Computed values

When BaAgCl₆ (space group R3̄m, rhombohedral) is calculated with LAK (remark: doubtful: it includes the strain energy of another functional's geometry), the ΔH_f is -1.3 eV/atom. We ran PBEsol on Cs₂Cu₂Cd₂Se₃S (space group Cm, monoclinic) (+2.25% uniaxial strain along [100], other dimensions held) and found that its electron effective mass m* is 0.28 mₑ. We ran r2SCAN+D3(BJ)-ATM on C₂H₆Hg (space group P2₁/c, monoclinic) (+1.12% shear strain between [001] and [010]) (remark: doubtful) and found that its hole effective mass (harmonic mean over directions) is 1.700 mₑ. When Cd2Hg2STe3 (space group P3m1) (-0.5% biaxial strain in the (0001) plane) is calculated with SevenNet-0 (machine-learned potential), the mean atomic volume is 34 A^3/atom. We ran PET-OMat-S+D3(BJ) (machine-learned potential) on TeAsBr (space group C2/m, monoclinic) and found that its ΔH_f is -0.3 eV/atom. We ran PBEsol on VAg₃ (space group Pm3̄m, cubic) and found that its magnetic moment is 0.9 Bohr magnetons per atom. When Zn₃Al₂S₅Se (space group R3, rhombohedral) (+2% biaxial strain in the (0001) plane) is calculated with revPBE0, the strong-absorption onset (α = 10 μm⁻¹) is 4.988 eV, the reflectivity at 589 nm is 14.31 %, the refractive index at 589 nm is 2.217, the extinction coefficient at 589 nm is 0.000, the refractive index at 193 nm is 3.294 and the extinction coefficient at 193 nm is 0.913. We ran EV93 on Cu₂ZnSnS₄ (space group Ama2, orthorhombic) and found that its electronic DOS in a window of about ±0.4 eV centered on the Fermi energy is 0.315 states/eV per atom. When Mg₂ZnBN₃ (space group P6₃/mmc, hexagonal) (-2.25% biaxial strain in the (0001) plane, other dimensions held) is calculated with r²SCAN, the hole effective mass (harmonic mean over directions) is 0.478 mₑ, the E_strain is 12.34 meV atom⁻¹ and the average in-plane stress (tensile positive) is -7.417 GPa. We ran LAK on Ir₅GaAl₄ (space group P4/mmm, tetragonal) (remark: doubtful: it includes the strain energy of another functional's geometry) and found that its ΔH_f is -1.0 eV/atom. We ran HSEsol on Os4Si3Ge3 (space group C222) and found that its calculated smallest valence-to-conduction band gap at the same k-point is 1.351 eV. We ran r2SCAN+SOC on Ca2CdSn (space group Fm-3m) and found that its mean atomic volume is 28 A^3/atom. We ran PBEsol on Co2Ni3Si10 (space group Immm) and found that its calculated bandgap is 0.0 eV. When Cr₃Fe (space group Cmcm, orthorhombic) (-2.4% biaxial strain in the (001) plane) is calculated with MEAM (force field), the E_strain is 17.37 meV atom⁻¹ and the average in-plane stress (tensile positive) is -10.37 GPa. When C₁₀H₄N₂S₂ (space group P1̄, triclinic) (-0.5% biaxial strain in the (010) plane) is calculated with r2SCAN+D3(BJ), the hole effective mass (harmonic mean over directions) is 1.796 mₑ, the E_strain is 0.048 meV atom⁻¹ and the average in-plane stress (tensile positive) is -0.096 GPa. When NbSnPtTe₆ (space group R3, rhombohedral) (+2% biaxial strain in the (0001) plane) is calculated with rVV10, the electronic DOS in a window of about ±0.2 eV centered on the Fermi energy is 0.494 states/eV per atom, the E_strain is 5.368 meV atom⁻¹ and the average in-plane stress (tensile positive) is 1.395 GPa. We ran vdW-DF2 on Fe3PtO (space group Pm-3m) (spins 120° order) and found that its magnetic moment is 0.0 Bohr magnetons per atom. When MoWC2 (space group P-6m2) (on the lattice of NbMoC2) is calculated with LDA, the electronic DOS in a window of about ±0.2 eV centered on the Fermi energy is 0.202 states/eV per atom and the Fermi-surface average of v_F is 5.022 10⁵ m/s. We ran r²SCAN on V₇Ir (space group Im3̄m, cubic) and found that its mean atomic volume is 13 A^3/atom. We ran MACE-MPA-0+D3(BJ) (machine-learned potential) on MgHgPb₂As₄ (space group I4̄, tetragonal) (-0.5% biaxial strain in the (001) plane) and found that its mean atomic volume is 29 A^3/atom. We ran PBEsol on NpAl₂ (space group Fd3̄m, cubic) and found that its electronic DOS in a window of about ±0.2 eV centered on the Fermi energy is 1.924 states/eV per atom, its spin polarization P close to the Fermi level is 69.24 % and its largest on-site spin moment is 3.799 μB. Experimentally, it has an ordered moment of 1.5 μB (cubic Laves phase (MgCu2 type), for Np, neutron diffraction or Mössbauer). We ran r2SCAN+rVV10 on MnAu3Ga (space group P21/m) and found that its magnetic moment is 0.9 Bohr magnetons per atom. When Cu₂B₂S₃Se (space group Pc, monoclinic) (+1.5% uniaxial strain along [100]) is calculated with r²SCAN, the median optical excitation energy is 5.631 eV, the E_strain is 1.700 meV atom⁻¹ and the σ (uniaxial, tension positive) is 2.535 GPa. When Cs2BaF4 (space group I4/mmm) is calculated with HSE06, the calculated smallest valence-to-conduction band gap at the same k-point is 7.039 eV.